Calculated properties

Within r2SCAN, on the structure from r2SCAN+rVV10, MgCN2 in R-3m is found to have an ε_∞ (r2SCAN) of 3.22. YCd2 in P6/mmm was studied in r²SCAN, where its total magnetic moment per atom equals 0.07 μB/atom. Within HSE06, CsCoCl4 in C2/c is found to have a theoretical minimum direct energy gap of 3.32 eV. Lu2Si2O7 in C2/m was studied in r²SCAN, where its ρ equals 6.20 g cm⁻³, its energy relative to competing phases equals -27 meV/atom and its energy of cohesion equals 6.89 eV atom⁻¹. As measured, Lu2Si2O7 (C2/m) has a density of 6.23 g/cm³ (thortveitite type, monoclinic). Within r²SCAN, TiTaNi4 in P4/mmm is found to have a total magnetic moment per atom of 0.00 μB/atom. FeBeSi in P4/nmm was studied in r²SCAN, where its atomic volume equals 9.9 A^3/atom. Tl7Fe2F11 in C2/m was studied in r2SCAN+U, where its maximum atomic magnetic moment μ_max equals 3.43 μ_B, its spontaneous magnetization equals 0.00 T and its energy advantage of parallel spin alignment over the best alternative arrangement equals -29 meV per magnetic atom. TaReTe in P4/nmm (nonmagnetic calculation) was studied in PBE, where its ρ equals 11.97 g cm⁻³, its energy of cohesion equals 6.04 eV atom⁻¹ and its density of states at the Fermi level equals 0.61 per eV per atom. double perovskite La2MgGeO6 was studied in HSE06, where its theoretical band gap equals 6.00 eV. AgBi2VO6 in Cc was studied in r²SCAN, where its atomic volume equals 15.4 A^3/atom. CsCl-type LuAg was studied in r²SCAN, where its atomic volume equals 22.1 A^3/atom. CuTeSBr in P21/c was studied in r2SCAN+rVV10, where its atomic volume equals 25.7 A^3/atom.